Simulation summary

DFT-PBE predicts that GeSi3O8 (P-4) (+0.5% biaxial strain in the (001) plane) has a calculated smallest direct gap of 5.302 eV.

DFT (LDA) predicts that HfWO<sub>5</sub> (No. 31) (+1% (010) biaxial strain, out-of-plane dimension fixed) has a calculated smallest direct gap of 0.765 eV.

Experimentally, unstrained ScN (rock-salt, Fm-3m) has a smallest direct gap of 2.1 eV. mBJ gives ScN (No. 186) (at the lattice parameters of InN) a calculated smallest direct gap of 3.724 eV.

DFT-HSE06 predicts that Pb<sub>2</sub>Hf<sub>2</sub>N<sub>3</sub>F<sub>3</sub> (No. 47) (at 12 gigapascals) has a calculated smallest direct gap of 0.332 eV.

DFT-r2SCAN predicts that a 2D form of ordered GaSe<sub>0.5</sub>S<sub>0.5</sub> has a calculated smallest direct gap of 2.780 eV.

PBE+D3 predicts that a sheet of Bi2S3 (+6% uniaxial strain along a shortest lattice vector) has a calculated smallest direct gap of 1.255 eV.

Measurements on SiC (3C, F-43m) find a smallest direct gap of 6.0 eV (298 K). GW (G₀W₀@PBE) predicts that wurtzite SiC (initialized in the wurtzite phase) has a calculated smallest direct gap of 5.005 eV.

Experiment gives unstrained SrTiO3 (cubic perovskite) a smallest direct gap of 3.75 eV (298 K, Gamma-Gamma). revPBE predicts that SrTiO<sub>3</sub> (No. 38) (-1.5% strain applied along the [001] axis) has a calculated smallest direct gap of 2.461 eV.

DFT-HSE06 predicts that K2S3 (Cmc21) has a calculated smallest direct gap of 2.405 eV.

DFT-HSE06 gives RuNiSi<sub>2</sub> (No. 4) (+2% strain applied along the [010] axis) (remark: doubtful: the gap is so narrow that the bands may be crossed or inverted) a calculated smallest direct gap of 0.504 eV.

DFT-PBEsol predicts that tetragonal BaSrHf₂O₆ (P4/mmm, no. 123) (-0.75% biaxial strain in the (001) plane) has a calculated smallest direct gap of 3.824 eV.

GW (G₀W₀@PBE) predicts that GaVO4 (Cmmm) has a calculated smallest direct gap of 1.517 eV.

DFT-PBEsol gives CsSnClI<sub>2</sub> (No. 47) a calculated smallest direct gap of 1.735 eV.

DFT-PBE gives a 2D form of Sn<sub>2</sub>PtS<sub>4</sub>Se<sub>2</sub> (strained -0.8% along both in-plane axes) a calculated smallest direct gap of 1.697 eV.

PBE0 predicts that ordered Sn<sub>0.125</sub>Si<sub>0.875</sub> (No. 215) ((001)-plane biaxial strain: +1%) has a calculated smallest direct gap of 1.475 eV.

PBE0@PBE predicts that Mg2H2GeO5 (Imm2) (+1.5% shear strain between [010] and [001]) has a calculated smallest direct gap of 6.534 eV.

DFT-PBEsol gives anti-Ruddlesden-Popper Sr<sub>4</sub>Sb<sub>2</sub>O (+2.25% shear deformation between [100] and [001]) a calculated smallest direct gap of 0.982 eV.

HSE06@PBE predicts that ordered Ge<sub>0.5</sub>Sn<sub>0.5</sub>O (No. 11) has a calculated smallest direct gap of 2.876 eV.

DFT-r2SCAN predicts that Mg<sub>3</sub>SbBi (No. 156) (+1.6% (0001) biaxial strain, out-of-plane dimension fixed) has a calculated smallest direct gap of 0.811 eV.

DFT-PBE gives TiBr4 (C2/c) a calculated smallest direct gap of 1.748 eV.

HSE06@PBE gives LiHNb2O6 (R3) a calculated smallest direct gap of 5.127 eV.

DFT-r2SCAN gives YSc<sub>6</sub>InN<sub>8</sub> (No. 65) ((001)-plane biaxial strain: +1.5%) a calculated smallest direct gap of 0.810 eV.

HSE06@PBE predicts that inverse perovskite LiSrH<sub>3</sub> has a calculated smallest direct gap of 4.048 eV.

DFT-HSE06 gives a 2D form of YI<sub>3</sub> a calculated smallest direct gap of 4.204 eV.

DFT-HSE06 predicts that a 2D form of SnSSe has a calculated smallest direct gap of 1.911 eV.

HSE06@PBE gives MgCdSn<sub>2</sub>O<sub>6</sub> (No. 146) (+2% (0001) biaxial strain, out-of-plane dimension fixed) a calculated smallest direct gap of 2.932 eV.

HSEsol predicts that Rb<sub>2</sub>KAsF<sub>6</sub> (No. 225) (at the lattice parameters of Rb<sub>2</sub>KInF<sub>6</sub>) has a calculated smallest direct gap of 5.858 eV.

GFN1-xTB (tight binding) gives SnGeSi4N8 (Pm) (+1% biaxial strain in the (001) plane, other dimensions held) a calculated smallest direct gap of 1.787 eV.

LAK predicts that CsRbHfF<sub>6</sub> (No. 156) has a calculated smallest direct gap of 8.081 eV.

HSE06@PBE gives MgZn<sub>2</sub>Te<sub>3</sub> (No. 115) (+6.75% shear deformation between [100] and [001]) a calculated smallest direct gap of 2.167 eV.

DFT-PBE predicts that RbLiBa<sub>2</sub>Cl<sub>6</sub> (No. 123) (at 3 gigapascals) has a calculated smallest direct gap of 3.828 eV.

Experiment gives unstrained TiO2 (rutile, P42/mnm) a smallest direct gap of 3.2 eV. rSCAN gives rutile TiO2 (P42/mnm) (-1% uniaxial strain along [001]) a calculated smallest direct gap of 2.231 eV.